Simulation summary

Crystal, Space group, Case, Method, Remark, Result, measured
InGa3Al2P6, P1, -, r²SCAN, -, formation energy -0.56 eV atom⁻¹, -
(110)-oriented cubic AlP surface, -, 11.7 Å thick film, r²SCAN, doubtful: it includes the strain energy of another functional's geometry, surface energy 1.04 J/m², -
Bi2Te3, R-3m, "nanosheet, 1 monolayer", HSE06@PBE, -, E_vac − E_CBM 4.12 eV, Bi2Te3 (R-3m): electron affinity 5.2 eV
CdP2, I4122, -, HSE03, -, theoretical E_gap 1.30 eV, CdP2 (phase not stated): band gap 2.02 eV
hcp Ag, P63/mmc, -, SCC-DFTB (tight binding), -, "near-Fermi-level density of states (DOS, window half-width ≈ 0.2 eV) 0.350 states/eV per atom; average vF 11.26 10⁵ m/s", -
GaAl2N3, Cm, "neutral nitrogen vacancy (V_N) (site 5 of 6), calculated in a cell of 36 atoms", GGA-PBE, -, average displacement of first-nearest-neighbor atoms away from the defect site -0.068 Å; displacement d_max of the most displaced host atom 0.105 Å, -
(010)-oriented Ni2GeSi surface, Pmc21, 11.2 Å thick film, GGA-PBE, doubtful: it includes the strain energy of another functional's geometry, surface energy 2.04 J/m², -
LaPt3Si, Pm, "neutral silicon vacancy (V_Si), 30-atom cell, μi = μi(pure element)", PET-OMAD-S (machine-learned potential), -, ΔEf 2.74 eV, -